First-principles data

amorphous Si3N4 with surface densities of 4.3 NH2 and 4.3 NH per nm², reaction pyrrole → NC4H4* + H* (by N-H scission, opening one of the surface's Si-N bonds), 1.16 nm² cell
functional: ωB97M-V//r²SCAN+rVV10
remark: not checked against measurements; its edge-sharing tetrahedra may be unusually reactive; one patch of a glass that a learned potential made; the slab has a lower form
E(adsorbed products) − E(separated reactants), with the surface annealed: -0.73 eV